Computed values

According to optB88-vdW, Zr2NSe [P4/mmm] (on the lattice of Zr2NS) has an electronic density of states near the Fermi level (within about 0.2 eV) of 0.533 states/eV per atom and an average Fermi velocity of 7.774 10⁵ m/s.